crystal  case  functional  mean bond length ⟨Ce–F⟩ [angstrom]  mean Ce–OH bond distance [angstrom]  total number of HBs donated to the outer solvating waters  total number of HBs accepted from the outer solvating waters
[CeF₅(OH)]³⁻ trianion in the aqueous phase  octahedral, doublet  B3LYP-D4/C-PCM with 12 explicit outer waters  2.360  2.417  1  12